Calculated properties

r2SCAN meta-GGA run on LaCu2InO4 (space group P-3m1) (remark: without LO-TO splitting) finished: maximum zone-center phonon frequency (no LO-TO splitting) = 709 cm^-1
Tersoff (force field) run on β-beryllium monoxide, (110) in-plane biaxial strain of +2% finished: strain energy per atom = 7.735 meV per atom, mean in-plane stress σ_∥ (positive = tensile) = 7.262 GPa
DFT-LDA run on HfSe9Sn4Te (space group No. 156) finished: theoretical band gap = 0.0 eV
HISS run on strontium nickel silver silicide (Sr2NiAgSi6) (space group No. 38) finished: near-Fermi-level density of states (DOS, window half-width ≈ 0.4 eV) = 0.239 states/eV per atom
r2SCAN meta-GGA run on CdGeS4Tl2 (space group No. 121) finished: enthalpy of formation = -0.6 eV atom⁻¹
HSE06 hybrid DFT run on Au4AgIn intermetallic (space group No. 12), ε_[001] = -1.6%, uniaxial finished: volume per atom = 18 A^3/atom
SCAN+rVV10 run on C3GeSi (space group No. 166) finished: volume per atom = 10 A^3/atom
MACE-MPA-0+D3(BJ) (machine-learned potential) run on Sn2ZrS4Se2 (space group P3m1) finished: enthalpy of formation = -0.8 eV atom⁻¹
HSE06 hybrid DFT run on barium copper oxide (Ba2CuO3) (space group No. 71) finished: volume per atom = 17 A^3/atom
BEEF-vdW run on Co3Ag2Cu intermetallic (space group No. 12), lattice fixed to that of Co3Ag2Al finished: theoretical band gap = 0.0 eV
HSE06 hybrid DFT run on CaGeNiSi2 (space group No. 107) finished: volume per atom = 17 A^3/atom
evGW@r²SCAN run on Ba2BrH3 (space group No. 164), sheared by +4.5% between the [11-20] and [1-100] axes finished: theoretical band gap = 4.6 eV